r2SCAN+rVV10 run on one N2 molecule on free-standing monolayer h-BN with a 16-atom hole (four rings, fused as in pyrene) whose 10 rim atoms each carry one H, the relaxed defect's two sides differ, and one is called the upper, in its physisorption well on the upper side finished: height of its centre of mass above the sheet's mid-plane = 1.12 Å, lateral offset d_∥ of the centre of mass relative to the defect centre = 0.58 Å, tilt of the molecule's axis away from the membrane normal = 62 °, net charge of the molecule from Bader analysis = -0.01 e, shortest contact distance d_min from N in the molecule to H in the sheet = 2.73 Å, r(N-N) of the molecule = 1.099 Å